DFT results

Formula  Space group  Case  Method  Remark  Result
Ga<sub>3</sub>AlSb<sub>4</sub>  Pm  Al-site Ge (Ge<sub>Al</sub>) (site 1 of 2), 1/4 substitution  PBE  -  substitution energy 0.9 eV
(11-20)-oriented GaAlN<sub>2</sub> surface  P3m1  9.5 Å thick  r²SCAN  -  ionization potential 6.1 eV
(100)-oriented β-cesium chromium trichloride surface  -  18.6 Å thick  r²SCAN  not the ground state  largest atomic spin magnetic moment 3.751 μ_B
indium(III) arsenide (InAs)  -  neutral In self-interstitial (In<sub>i</sub>), 32-site supercell  PBEsol  -  largest displacement of a host atom 0.293 Å
HfTiS2Se2  Cm  sheet, 1 layer  PBE+D3(BJ)  -  electron affinity 5.5 eV
YSc2N3  C2/m  (010) surface, 9.9 Å film  RPBE  doubtful: it includes the strain energy of another functional's geometry  surface energy γ 2.0 J m-2
AlGa<sub>2</sub>N<sub>3</sub>  Fmm2  isolated sheet, 3-layer slab  rVV10  -  energy of cleavage 0.4 J m-2
Mg2AgCuAs2(001) surface  P-4m2  film thickness 19.9 Å  PBE  -  surface energy γ 0.5 J m-2
(10-10)-oriented NiAs-type manganese(II) telluride surface  -  11.0 Å thick  LDA  not the ground state; doubtful: it includes the strain energy of another functional's geometry  surface energy γ 0.8 J m-2
Ti<sub>3</sub>O  P-31c  -  r2SCAN+rVV10  -  computed HOMO-LUMO energy gap ΔE<sub>HL</sub> 0.000 eV
(11-20)-oriented Mg<sub>2</sub>SSe surface  P3m1  4.1 Å thick  HSE06  -  computed direct band gap 3.853 eV
CdHg<sub>4</sub>Se<sub>4</sub>Te  Imm2  Hg-site Tl (Tl<sub>Hg</sub>) (site 4 of 4), 1/12 substitution  PBE  -  computed HOMO-LUMO energy gap ΔE<sub>HL</sub> 0.000 eV
Li3AlGa2O6  C2/m  -  PBE  -  mean separation ⟨d⟩ between aluminum and its 6 closest neighbors 1.946 Å; mean separation ⟨d⟩ between gallium and its 6 closest neighbors 2.017 Å
HfMoP<sub>2</sub>  Imm2  -  PBEsol  -  V/N 16 Å^3/atom
NbSF<sub>2</sub>  P4/mmm  -  PBE  -  unit-cell parameter a 4.091 Å; cell parameter along the c axis 4.713 Å
ThReB4  Cmmm  Mn substituting for Re, 1 in 4  SevenNet-0 (machine-learned potential)  -  substitution energy -0.2 eV
HfZr<sub>2</sub>CN<sub>2</sub>  P3m1  N-site S (S<sub>N</sub>) (next to 3 Hf and 3 Zr), S doping level: 12.5%  r2SCAN+rVV10  -  DOS near E<sub>F</sub> (about ±0.4 eV) 0.257 states/eV per atom
PtCuAl<sub>3</sub>  P-3m1  -  LAK  -  DOS near E<sub>F</sub> (about ±0.4 eV) 0.171 states/eV per atom
zirconium titanate (ZrTiO<sub>4</sub>)  Pmn2<sub>1</sub>  (100) slab, 7.8 Å thick  optB88-vdW  -  ionization potential 7.6 eV
(100)-oriented RhCuF<sub>8</sub> surface  Imm2  9.3 Å thick  PBEsol  doubtful: it includes the strain energy of another functional's geometry  surface energy γ 1.0 J m-2
SmScIr4  F-43m  -  MACE-MPA-0 (machine-learned potential)  -  V/N 18 Å^3/atom
GaAl  Pm  -  PET-OMat-S (machine-learned potential)  -  ΔE<sub>f</sub> 0.0 eV/atom
(010)-oriented Sr2PbO4-type cadmium orthostannate surface  -  14.9 Å thick  PBEsol  -  mean nearest-neighbour distance 2.106 Å; film thickness measured between the outermost atomic centers 13.59 Å; shortest interatomic distance 2.043 Å
Y2C electride  R-3m  (11-20) surface, 5.3 Å film  r²SCAN  -  DOS near E<sub>F</sub> (about ±0.2 eV) 0.930 states/eV per atom